B2 TiNi (space group Pm-3m) by MS0 (remark: doubtful) → energy per atom referenced to the P4/nmm structure -86.73 meV atom⁻¹
ordered InAs0.5Sb0.5 (space group P4/nmm, tetragonal), started as Pmmn by DFT-LDA (remark: doubtful: it includes the strain energy of another functional's geometry) → energy per atom referenced to the P4/nmm structure -0.11 meV atom⁻¹
CoNi (space group R-3m, rhombohedral) by HSE06 hybrid DFT (remark: doubtful: it includes the strain energy of another functional's geometry) → energy per atom referenced to the P4/nmm structure -57.21 meV atom⁻¹
delta-WC by HSE06 hybrid DFT (remark: doubtful: it includes the strain energy of another functional's geometry) → energy per atom referenced to the P4/nmm structure -506.9 meV atom⁻¹
Zr2Si (space group P-62m) by DFT-LDA (remark: doubtful: it includes the strain energy of another functional's geometry) → energy per atom referenced to the P4/nmm structure -36.11 meV atom⁻¹